Calculated properties

Q: What does r2SCAN meta-GGA give for orthorhombic lutetium scandium cobalt carbide (Lu₂ScCoC₄) (Immm, no. 71)?
A: The heat of formation is -0.45 eV/atom.

Task: estimate the GGA-PBE result for Gd2HfO4Te (P4/mmm).
Answer: heat of formation -3.02 eV/atom

Q: What does r2SCAN+U give for Zn3Fe2O6 (R3m)?
A: The heat of formation is -1.65 eV/atom.

Q: What does r2SCAN meta-GGA give for tetragonal calcium silver fluoride (CaAg₂F₈) (I422, no. 97)?
A: The heat of formation is -2.04 eV/atom.